With r²SCAN+rVV10, we obtain for the band of the O-H stretch of OH bonded to Si (one mode per cell) at the reacting site before the step Si-O-H* + HfCl4 → Si-O-HfCl3* + HCl (earlier: SiCl4 binds at O-H and loses Cl as HCl, then H2O replaces the grafted group's Cl with OH, releasing HCl (three times)) on α-cristobalite SiO₂(101) surface with 4.9 single silanol groups per nm² (cell area 1.6 nm²) (remark: such values missed their lab check in r2SCAN+rVV10) a wave number (harmonic) of 3859 cm⁻¹, an anharmonic vibrational frequency in the Morse approximation of 3675 cm⁻¹ and a harmonic wavenumber with deuterium substituted for hydrogen of 2810 cm⁻¹.